First-principles data

At the PBEsol level, CrMo8W [P-1, No. 2] (remark: without LO-TO splitting) shows a highest phonon wavenumber at q = 0 (without LO–TO splitting) of 275 1/cm.
According to SevenNet-l3i5 (machine-learned potential), Cu3Au-type Ir3Nb (+2.25% biaxial (001) strain at constant perpendicular cell length) (remark: without LO-TO splitting) has a highest phonon wavenumber at q = 0 (without LO–TO splitting) of 158 1/cm.
At the PBEsol level, ordered BaS0.25Se0.75 [R-3m, No. 166] (remark: without LO-TO splitting) shows a highest phonon wavenumber at q = 0 (without LO–TO splitting) of 210 1/cm.
At the r²SCAN+D3(BJ) level, ScSbSeTe2 [C2/m] (remark: without LO-TO splitting) shows a highest phonon wavenumber at q = 0 (without LO–TO splitting) of 255 1/cm.
According to N12, ordered Ba0.5Ca0.5O [P63/mmc, No. 194] (remark: without LO-TO splitting) has a highest phonon wavenumber at q = 0 (without LO–TO splitting) of 490 1/cm.
According to PET-MAD-S 1.6 (machine-learned potential), CCs4N4Si [C2/m, No. 12] (remark: without LO-TO splitting) has a highest phonon wavenumber at q = 0 (without LO–TO splitting) of 1923 1/cm.
At the PBEsol level, AuLiNb [Cmme, No. 67] (9 GPa) (remark: without LO-TO splitting) shows a highest phonon wavenumber at q = 0 (without LO–TO splitting) of 490 1/cm.
At the r²SCAN level, Ag2Cl6PbSr [R-3, No. 148] (1.5 GPa) (remark: without LO-TO splitting) shows a highest phonon wavenumber at q = 0 (without LO–TO splitting) of 240 1/cm.
At the r²SCAN level, SrCa3Ag6Ga2 [R3m] (remark: without LO-TO splitting) shows a highest phonon wavenumber at q = 0 (without LO–TO splitting) of 186 1/cm.
According to rVV10, BiSb3SeTe5 [Pm, No. 6] (remark: without LO-TO splitting) has a highest phonon wavenumber at q = 0 (without LO–TO splitting) of 156 1/cm.
According to PBEsol, orthorhombic LaO3Sc (biaxially strained by -0.8% in the (001) plane) (remark: without LO-TO splitting) has a highest phonon wavenumber at q = 0 (without LO–TO splitting) of 671 1/cm.
At the PBEsol level, AuBrCa2O2 [R-3m, No. 166] (-4.5% biaxial (0001) strain at constant perpendicular cell length) (remark: without LO-TO splitting) shows a highest phonon wavenumber at q = 0 (without LO–TO splitting) of 628 1/cm.